First-principles data

α-cristobalite SiO2(101) with 4.9 single silanols per nm², reaction O-Zr(NMe2)3* + N2H4 → O-Zr(NMe2)2(NHNH2)* + HNMe2 (co-reactant's ligand exchange; following O-H* + Zr(NMe2)4 → O-Zr(NMe2)3* + HNMe2; the grafted Zr is bonded to one O and one OH of the surface), 1.63 nm² cell
functional: r²SCAN+rVV10
remark: other bonds change too; the starting surface has a lower form
zero-point correction to the reaction energy (from the separated reactants to the separated products): 0.03 eV

clean In0.5Ga0.5As(110) surface, etch step COF2(g) → COF (on 1 As) + F (on 1 In) (COF2 breaking its C-F bond), 1.46 nm² cell
functional: r²SCAN+rVV10
remark: the alloy is an ordered stand-in
zero-point correction to the reaction energy (from the separated reactants to the product): -0.03 eV

glassy GaF3, ligand transfer F* + TiCl4 → Cl* + TiFCl3, which hands Cl to a top Ga atom (originally bonded to 5 F), 1.39 nm² cell
functional: r²SCAN+rVV10
remark: one site of one small amorphous model
zero-point correction to the reaction energy (from the separated reactants to the separated products): 0.00 eV

(100) silicon with a 2×1 dimer reconstruction and every dimer atom singly I-terminated, etch step (*Si)2(*SiI)SiI + F2(g) → (*Si)2SiIF + *SiIF (F2 breaking the Si-Si dimer bond), 1.18 nm² cell
functional: r²SCAN+rVV10
remark: a ligand bridges two atoms, which the equation doesn't show; includes the strain of a crowded layer
zero-point correction to the reaction energy (from the separated reactants to the product): 0.06 eV

hydroxylated m-ZrO2(-111) with 4.5 bridging OH per nm², reaction O-AlEt2* + H2O → O-AlEt(OH)* + C2H6 (co-reactant's ligand exchange; following O-H* + AlEt3 → O-AlEt2* + C2H6; the grafted Al is bonded to two O of the surface), 1.33 nm² cell
functional: r²SCAN+rVV10
remark: other bonds change too
zero-point correction to the reaction energy (from the separated reactants to the separated products): 0.09 eV

α-AlF3(01-12) at its sixfold site, ligand transfer F* + AlCl(CH3)2 → CH3* + AlFCl(CH3), which hands CH3 to a top Al atom (originally bonded to 6 F; already with 1 CH3 in place of as many F), 1.92 nm² cell
functional: r²SCAN+rVV10
remark: the product has a lower form
zero-point correction to the reaction energy (from the separated reactants to the separated products): 0.00 eV

otherwise bare InP(110), reaction Cl* + H* → HCl(g) (recombinative desorption) at two top atoms that face each other across a trough (In-Cl and P-H), 1.47 nm² cell
functional: r²SCAN+rVV10
zero-point correction to the reaction energy (to the separated products): -0.06 eV

Si0.5Ge0.5(100)-2×1 capped with one F per dimer atom, etch step (*Si)SiF3 + F(g) → *Si• + SiF4(g) (F• breaking the last Si-Si back bond; once the site has reacted with 2 F2), at a site where one Si atom starts bonded to F at 1.56, F at 1.58, F at 1.59, Si at 2.34 Å, 1.22 nm² cell
functional: r²SCAN+rVV10
remark: one random arrangement of the alloy
zero-point correction to the reaction energy (from the separated reactants to the separated products): 0.05 eV

amorphous SiBCN with 8% H (modelled as Si28B24N54C8H10), reaction B-N + CH3OH → B-OCH3 + H-N of one molecule with one B-N bond, at one 1.47 Å bond picked for a low product, with the attacked B bonded to 3 N, and the leaving N to 3 B at angles of 96° and 118° to the bond
functional: r²SCAN+rVV10
remark: the glass is a bond-switching model; this glass's gap and easiest reactions may be those of defects; the molecule splits at another bond first; the attacked bond doesn't fully break
zero-point correction to the reaction energy (from the free gas and the empty glass): 0.11 eV

(100)-oriented LiF surface, ligand transfer F* + SiCl2(CH3)2 → Cl* + SiFCl(CH3)2, which hands Cl to a top Li atom (originally bonded to 5 F), 1.18 nm² cell
functional: r²SCAN+rVV10
remark: the product has a lower form
zero-point correction to the reaction energy (from the separated reactants to the separated products): 0.04 eV

amorphous Si2N2O, reaction Si-N + HCl → Si-Cl + H-N of one molecule with one Si-N bond, at one 1.72 Å bond picked for a low transition state, with the attacked Si bonded to 1 O and 3 N, and the leaving N to 3 Si at angles of 87° and 122° to the bond
functional: r²SCAN+rVV10
remark: a learned potential made the glass; the attacked bond doesn't fully break
zero-point correction to the reaction energy (from the free gas and the empty glass): 0.16 eV

otherwise chlorine-terminated Ge(001) 2x1 surface, reaction SnCl2(g) → SnCl2* (addition to dangling bonds; the Sn atom bridges the two sites) at the two atoms of one dimer (bare Ge and bare Ge), 2.56 nm² cell
functional: r²SCAN+rVV10
zero-point correction to the reaction energy (from the separated reactants to the product): 0.04 eV

La2Hf2O7 glass, reaction La-O + NH3 → La-NH2 + H-O of one molecule with one La-O bond, at one 2.55 Å bond picked as typical, with the attacked La bonded to 8 O, and the leaving O to 1 Hf and 3 La at angles of 90°, 102° and 103° to the bond
functional: r²SCAN+rVV10
remark: a learned potential made the glass; other bonds change too; the energy may include a settling of the glass
zero-point correction to the reaction energy (from the free gas and the empty glass): 0.06 eV

Ru(10-10) with 1.1 O per nm² on its terrace, etch step *RuO3 + *O → RuO4(g) (the Ru is an adatom, and takes O from the terrace), 0.92 nm² cell
functional: r²SCAN+rVV10
remark: r2SCAN+rVV10's magnetism here may be an artefact
zero-point correction to the reaction energy (to the separated products): 0.03 eV

In2O3 glass, reaction In-O + CH3OH → In-OCH3 + H-O of one molecule with one In-O bond, at one 2.23 Å bond picked for a low transition state, with the attacked In bonded to 5 O, and the leaving O to 4 In at angles of 95°, 109° and 111° to the bond
functional: r²SCAN+rVV10
remark: a learned potential made the glass; other bonds change too; the molecule falls apart with no barrier; includes a lasting rearrangement of the glass
zero-point correction to the reaction energy (from the free gas and the empty glass): 0.12 eV

ZnSnO3 glass, reaction Sn-O + HF → Sn-F + H-O of one molecule with one Sn-O bond, at one 1.96 Å bond picked as typical, with the attacked Sn bonded to 5 O, and the leaving O to 1 Sn and 2 Zn at angles of 110° and 112° to the bond
functional: r²SCAN+rVV10
remark: a learned potential made the glass; other bonds change too; the molecule falls apart with no barrier; the attacked bond doesn't fully break; includes a lasting rearrangement of the glass
zero-point correction to the reaction energy (from the free gas and the empty glass): 0.12 eV